BeSiBi2 (I-42d) / hybrid DFT (HSE06) / formation enthalpy: 0.27 eV atom⁻¹
Mg₃InN (Pm3̄m, No. 221) / hybrid DFT (HSE06) / formation enthalpy: -0.35 eV atom⁻¹
Fr₂LuAgBr₆ (Fm3̄m, No. 225) / DFT (PBEsol) / formation enthalpy: -1.66 eV atom⁻¹
BaMg₄Pb₂Si (P4/mmm, No. 123) / DFT-LDA / formation enthalpy: -0.28 eV atom⁻¹